{"compound": "Cu2LaO4Sr", "space_group": "Pmma", "method": "hybrid DFT (HSE06)", "ΔEf [eV/atom]": -2.04}
{"compound": "HfMn8Ti2Zr", "space_group": "Cm", "method": "DFT (r2SCAN)", "volume per atom [Å3/atom]": 15.4}
{"compound": "CoPtGa2O6", "space_group": "Pna21", "method": "r²SCAN+U", "net magnetization [μ_B/atom]": 0.00}
{"compound": "AlMnRuTi", "space_group": "F-43m", "method": "r²SCAN+rVV10", "ΔEf [eV/atom]": -0.57}